Calculated properties

At the HSE06 (partly with r2SCAN force constants) + T-matrix and Boltzmann transport level, a Fe dopant on a C site in 4H-SiC (4H polytype, quasi-cubic (k) C site, charge +2, 2 unpaired electrons, Fe relaxed off the site, no free-carrier scattering, averaged over directions) (remark: the same calculation in r2SCAN missed its lab check on dopants that give free carriers; the defect's scattering is probably a little low; leaves out scattering by the defect's spin or reorientation; may not be converged in the phonon mesh; from a small supercell, whose images affect the defect strongly) shows a κph (T = 300 K, n_def = 1 × 10¹⁷ cm⁻³) of 468 W/m-K, a lattice thermal conductivity κL (300 K, 1e18 defects/cm³) of 440 W/m-K, a 300 K lattice thermal conductivity at a defect density of 1E19 cm-3 of 325 W/m-K and a lattice thermal conductivity (LTC) with 1 × 10^20 defects/cm^3 at room temperature of 164 W/m-K.